Computed values

the reaction AlH(CH3)2* → Al(CH3)2* + H* on Al/Ir-terminated IrAl(110) precovered with 3.9 Al per nm² (1.02 nm² cell) was studied in rev-vdW-DF2 (remark: this method missed its lab check on clean surfaces' barriers; it may split as it lands; no saddle was found on the path), where its energy of the highest point on the proposed path relative to the adsorbed reactant equals 0.32 eV. Hf on Si's site next to a vacancy of O in alpha-quartz SiO2 (space group P3221) (charge +2) was studied in DFT-r2SCAN, where its net atomic charge from Bader analysis for one O atom 3.1 Å from the center of the defect equals -1.61 e, its net atomic charge from Bader analysis for one Si atom 3.5 Å from the center of the defect equals 3.24 e, its net atomic charge from Bader analysis for one Si atom 3.9 Å from the center of the defect equals 3.21 e, its net atomic charge from Bader analysis for one Si atom 4.3 Å from the center of the defect equals 3.23 e, its net atomic charge from Bader analysis for one O atom 4.5 Å from the center of the defect equals -1.61 e and its net atomic charge from Bader analysis for one Si atom 4.6 Å from the center of the defect equals 3.21 e.